DFT-r2SCAN predicts that LaAg6Zn6 [Immm] has an absorption cross section per unit volume of a small sphere in water from 400 to 700 nm of 22 μm²/μm³ and an absorption cross section per unit volume of a small sphere in water from 700 to 1350 nm of 3.0 μm²/μm³.
DFT-r2SCAN gives ScCuIn₂ [Cmcm] a formation energy of -0.33 eV per atom.
DFT-r2SCAN predicts that K3SiF7 [P4/mbm] has a CBM effective mass of 0.56 m0.
r2SCAN+U shifted to the HSE06 gap predicts that NaCeCl4 [P-1] has a refractive index extrapolated to infinite wavelength of 1.66, a high-frequency dielectric constant of 2.76, an index of refraction n for 589 nm light of 1.68, a long-wavelength refractive-index anisotropy of 0.024, a birefringence Δn at 589 nm of 0.025 and an Abbe value of 54.
DFT-r2SCAN gives CaMg₁₄Al [Amm2] an unscreened free-carrier plasma energy ħω_p of 4.85 eV, a lowest of the three principal unscreened plasma energies of 4.29 eV, a ħω of the lowest plasmon of 11.01 eV, a plasmonic figure of merit −ε′/ε″ at 633 nm of 2.7, a solar energy absorption of an opaque layer of 12 % and a visible light transmittance of a 10 nm film of 26 %.
DFT-r2SCAN predicts that CaPt₄Au [F4̄3m] has a lightness (L*) of 79, a CIE 1976 a* coordinate of -2, a b* value of 1 and a metric chroma C*_ab of 2.
r2SCAN+rVV10 gives C₆H₇IN₂S [P1̄] a conduction-band effective mass 15° off the bc-plane normal of 1.8 m0, an electron m* at 4° relative to [011] of 2.8 m0 and an electron m* at 19° relative to [11̄1] of 7.5 m0.
DFT-r2SCAN predicts that Zr₃Fe₈Ge [R3m] has a log-log slope of magnetic moment versus volume of 1.00 and a modulus of hydrostatic compression of 145 GPa.
DFT-HSE06 gives Tl2PaSb2S6 [C2/m] a theoretical band-gap energy of 1.70 eV.
DFT-r2SCAN predicts that Nb₃Sb₂S₆ [P6₃/mcm] has an absorption cross section per unit volume of a small sphere in water from 400 to 700 nm of 11 μm²/μm³ and an absorption cross section per unit volume of a small sphere in water from 700 to 1350 nm of 3.7 μm²/μm³.
DFT-r2SCAN predicts that Sc₂AgAl₂ [P4/mbm] has a volume of 19.6 Å³ per atom.
DFT-r2SCAN gives ZrRh₂Pd [P4/mmm] an electronic density of states at the Fermi level N(E_F) of 0.91 per eV per atom.
DFT-r2SCAN predicts that Ni₁₂Zn₃Ga [P4/mmm] has an orbital-resolved DOS at E_F for Ni 3d (eV⁻¹ per Ni atom) of 0.66, an orbital-resolved DOS at E_F for Zn 3d (eV⁻¹ per Zn atom) of 0.024, an orbital-resolved DOS at E_F for Ga 4s (eV⁻¹ per Ga atom) of 0.15 and an orbital-resolved DOS at E_F for Ga 4p (eV⁻¹ per Ga atom) of 0.15.
r2SCAN+rVV10 predicts that Ca₂BiAs [P4/mmm] (remark: elastically unstable) has a stiffness coefficient c11 of 42.1 GPa, a stiffness coefficient c12 of 83.6 GPa, a stiffness coefficient c13 of 17.1 GPa, a stiffness coefficient c33 of 109 GPa, a stiffness coefficient c44 of 10.9 GPa and a stiffness coefficient c66 of 3.9 GPa.
DFT-r2SCAN gives YPd₄Ge₂ [P4₂/mnm] an ω_p of 3.81 eV, a root-mean-square Fermi velocity of 4.69 ×10⁵ m/s, a ρ·λ of 17.2 ×10⁻¹⁶ Ω m², an ω_p,min of 3.43 eV, a largest intraband plasma frequency of 4.47 eV and a best-axis ρλ of 13.8 ×10⁻¹⁶ Ω m².
r2SCAN+U predicts that GaCr2O6 [P42/mnm] has an Im ε_inter at ħω = 0.5 eV of 17, an Im ε_inter at ħω = 0.75 eV of 18, an Im ε_inter at ħω = 1 eV of 17, an Im ε_inter at ħω = 1.25 eV of 10, an Im ε_inter at ħω = 1.5 eV of 7.7 and an Im ε_inter at ħω = 2 eV of 2.3.